a-SiO₂ (1.4 free OH nm⁻²), etch step (*O)2SiF2 + HF(g) → (*O)SiF3 + *OH (HF breaking the Si-O back bond; once the site has reacted with 1 HF), at the Si that starts bonded to F at 1.58, F at 1.58, O at 1.59 and O at 1.60 Å, whose 1.60 Å bond breaks, 1.45 nm² cell by r2SCAN+rVV10 (remark: one patch of a glass that a learned potential made; one site of one small amorphous model; the surface is metastable, as it has a lower form; charges from the smooth valence density) → net Bader charge on the atoms originating from the gas at the transition state -0.09 e, combined Bader charge of the atoms originally in the gas phase, with the products still adsorbed -0.17 e